- Rh(111) (clean surface), surface Rh atom (bonded to 9 Rh, and to O of the adsorbate; 0.1 Å above the adsorbate-free surface's top heavy atom; one of 3 alike) beside adsorbed atomic O, adsorbed at a surface density of 1.01 × 10¹⁴ per cm²: r²SCAN ΔSCF on r²SCAN+rVV10 geometries binding energy of the Rh 3d5/2 photoemission line (zero at the Fermi level, calibrated using one measured line) 307.11 eV, Rh 3d5/2 BE shift from the substrate signal -0.11 eV, ΔBE_initial(Rh 3d5/2) vs. substrate peak -0.19 eV, ΔBE_final(Rh 3d5/2) vs. substrate peak 0.08 eV